Li4CuAlSi2 (space group P-4m2, No. 115) by r²SCAN -> mean atomic volume 13 Å³/atom
RuIr2ZnGa2Ge2 (space group Pnna, No. 52) by r²SCAN -> ΔHf -0.4 eV atom⁻¹
ZrNiGe (space group P-62m, No. 189) by Boltzmann equation in r2SCAN -> r2SCAN BTE coherent share of κ_lat at 300 K 5.34 %, mean relative spectral width of the phonon modes at 300 K from Boltzmann transport theory at the r²SCAN level 1.38 %
MgBe3O4 (space group P-43m, No. 215) by r²SCAN -> electronic contribution to the dielectric constant from r2SCAN 2.95